Simulation summary

Q: What does transition-state theory on optB88-vdW//r2SCAN+rVV10 give for the reaction [CHO2]* + Ru(tmm)(CO)3 → [CHO2]Ru(tmm)(CO)2* + CO (Ru(tmm)(CO)3 = tricarbonyl(trimethylenemethane)ruthenium) at a full inhibitor layer of HCOOH (bound by HCOOH + OH* → CHO2* + H2O; 4.1 per nm²) on amorphous SiO2 with 4.1 OH per nm² (1.45 nm² cell, gas at 10 Pa) (remark: not checked against measurements; an unconfirmed saddle; one patch of a glass that a learned potential made; the separated products may be too high; the slab has a lower form; with estimated vibrations)?
A: The log10 of net reaction events per site per second at 150 °C, disregarding competing reactions is -16.6, the log10 of net reaction events per site per second at 250 °C, disregarding competing reactions is -13.8 and the log10 of net reaction events per site per second at 350 °C, disregarding competing reactions is -11.8.